orthorhombic LuCuSe$_{2}$ (space group Pnma)
functional: DD-r2SCANH with spin-orbit coupling
computed band-gap energy: 2.27 eV

tetragonal BaCaLa$_{6}$Sc$_{4}$Mg$_{4}$Ge$_{8}$H$_{6}$ (space group P4mm)
functional: r2SCAN
formation energy per atom: -0.77 eV atom⁻¹

rhombohedral MgTe$_{6}$O$_{13}$ (space group R-3)
functional: r2SCAN
net magnetic moment μ: 0.00 μ_B/atom

orthorhombic CuAsSe$_{2}$ (space group Cmc2$_{1}$)
functional: r2SCAN+rVV10
net magnetic moment μ: 0.00 μ_B/atom

tetragonal Ba$_{8}$Zr$_{3}$Ta$_{4}$O$_{24}$ (space group I4/mmm)
functional: r2SCAN
formation energy per atom: -3.40 eV atom⁻¹

RbNaCa2I6 (space group R-3)
functional: r2SCAN+rVV10
density: 3.72 g/cm3
decomposition energy (negative if stable): 39 meV atom⁻¹
cohesive energy per atom: 3.23 eV atom⁻¹

monoclinic Ba$_{2}$Si$_{2}$Se (space group C2/c)
functional: r2SCAN
net magnetic moment μ: 0.00 μ_B/atom

trigonal LuAg$_{3}$O$_{6}$ (space group P3$_{1}$21)
functional: r2SCAN
V/N: 13.2 Å^3/atom

rhombohedral NiZr(BO$_{3}$)$_{2}$ (space group R-3)
functional: r2SCAN+U
max. atomic moment: 1.74 μ_B
J$_{s}$: 0.00 T
min(E$_{non}$-FM) − E$_{FM}$: -1 meV per magnetic atom

PbSi9O20 (space group I-4)
functional: r2SCAN
modulus of rigidity (G): 24 GPa
Young's modulus: 55 GPa

Nd6IrTe5 (space group C2/m)
functional: r2SCAN+rVV10
bulk modulus B$_{0}$: 54 GPa

rhombohedral YIn$_{7}$O$_{12}$ (space group R3)
functional: HSE06
computed SOC-corrected band gap: 3.10 eV

BiW2O7 (space group I4/mmm), (001) surface
functional: r2SCAN+rVV10
work function φ: 6.28 eV

rhombohedral NaLiMgSn$_{2}$Se$_{4}$ (space group R3m)
functional: G0W0 with spin-orbit coupling
computed band-gap energy: 1.48 eV

(0001) hexagonal Rh$_{3}$Ir surface (space group P6$_{3}$/mmc)
functional: r2SCAN
surface energy γ: 2.25 J/m^2

GeSi3H2Cl2 (space group Pm)
functional: the study of doping limits (r2SCAN+rVV10, against HSE06's band edges)
CBM energy minus n-type Fermi-level pinning energy: 0.45 eV

trigonal strontium oxide (space group P-3m1)
functional: revTPSS
density: 5.00 g/cm3
experimental value: SrO (Fm-3m): density = 5.04 g/cm³

orthorhombic YHf$_{2}$Re$_{6}$ (space group Cmcm)
functional: r2SCAN
bulk modulus B$_{0}$: 252 GPa

hexagonal Ca$_{2}$Sm$_{3}$Pt$_{3}$ (space group P6$_{3}$/mcm)
functional: r2SCAN
remark: 4f levels left out
computed band-gap energy: 0.00 eV

tetragonal MgMnHfO$_{4}$ (space group P4$_{1}$22), $\mathrm{V_{O}}^{0}$, O-rich conditions
functional: r2SCAN+U
formation energy: 6.68 eV

(100) monoclinic CaYAlTiO$_{6}$ surface (space group Pc)
functional: r2SCAN
surface energy γ: 1.52 J/m^2

Zn3SnO2F6 (space group P2/m), (100) surface
functional: r2SCAN+rVV10
VBM depth below vacuum (semi-local functional): 8.55 eV
semilocal EA: 5.54 eV

monoclinic Na$_{2}$In$_{2}$Te$_{3}$ (space group C2/m), $\mathrm{V_{Te}}^{0}$
functional: r2SCAN
total magnetic moment difference (cell with one vacancy minus perfect cell): 0.00 μ_B

tetragonal Fe$_{4}$Ga$_{4}$B (space group P4/mcc)
functional: r2SCAN
bulk modulus B$_{0}$: 88 GPa

(100) cubic BaFe$_{4}$Sb$_{12}$ surface (space group Im-3)
functional: r2SCAN
remark: on the BaSb4 side of (100), O next to Ba and Sb, H to Sb
r2SCAN energy of H$_{2}$O fragments coadsorbed on neighboring sites: -0.13 eV

orthorhombic Yb$_{2}$MgMnCo$_{4}$Ni (space group Imma)
functional: r2SCAN
bulk modulus B$_{0}$: 103 GPa

cubic Pd$_{4}$Be$_{19}$ (space group P-43m), spin polarization neglected
functional: r2SCAN+rVV10
formation energy per atom: -0.24 eV atom⁻¹

β-yttrium disilicate (space group C2/m)
functional: r2SCAN+rVV10
computed band-gap energy: 5.37 eV

orthorhombic Sr$_{2}$LaCu$_{2}$ZnSi$_{3}$ (space group Cmcm)
functional: LDA
V/N: 21.2 Å^3/atom

monoclinic calcium metaphosphate (space group C2/c)
functional: HSE06
computed minimum direct energy gap: 7.76 eV

hexagonal Cs$_{2}$MgAuAs (space group P6$_{3}$/mmc)
functional: HSE06
computed band-gap energy: 1.20 eV

Pt2NiGa (space group Fmmm)
functional: r2SCAN
net magnetic moment μ: 0.21 μ_B/atom